Computed values

Calculations on YSc5In2N8 [R3m] (+4.5% uniaxial strain along [11-20]) with PBE yield a hole effective mass (harmonic mean over directions) of 0.516 m_e, an E_strain of 21.74 meV/atom and a uniaxial stress (+ tensile, − compressive) of 12.10 GPa.